Calculated properties

LaCuIn6 [P4/mmm] | r²SCAN | Vzz(La) 3.16 ×10²¹ V/m² | EFG asymmetry parameter η at the La site 0.00 | size of the La NMR quadrupolar coupling CQ 15.7 MHz | maximum lanthanum nuclear quadrupole resonance (NQR) frequency 3.37 MHz | Vzz(Cu) 0.87 ×10²¹ V/m² | EFG asymmetry parameter η at the Cu site 0.00
Eu(SH)I [P6_3mc, no. 186] | r2SCAN+rVV10 | effective mass of holes in the a–b plane 33 mₑ | c-axis hole effective mass 49 mₑ
Ni8RhTe8 [Fm-3m, no. 225] | r²SCAN | Vzz(Ni) -4.44 ×10²¹ V/m² | EFG asymmetry parameter η at the Ni site 0.00 | size of the Ni NMR quadrupolar coupling CQ 17.4 MHz | maximum nickel nuclear quadrupole resonance (NQR) frequency 8.70 MHz | Vzz(Rh) 0.00 ×10²¹ V/m²
Y8As3Se5 [R-3m, no. 166] | r²SCAN | energy width ΔE of the hyperbolic window 0.00 eV | average interband ε₂ between 800 and 2500 nm 6.8
diruthenium phosphide [Pnma, no. 62] | r²SCAN | N(EF) 0.67 per eV per atom
Nd5Ni6In11 [Cmmm] | r²SCAN | mean Nd Bader volume 21.1 Å^3 | mean Ni Bader volume 17.2 Å^3 | mean In Bader volume 23.5 Å^3
Rb2SnI2Br2 [I4/mmm, no. 139] | r2SCAN+rVV10 | me* 0.26 mₑ
DyOI [P4/nmm] | r2SCAN+rVV10 shifted to the HSE06 gap | refractive index perpendicular to the c axis at 589 nm 2.24 | nc(589 nm) 2.10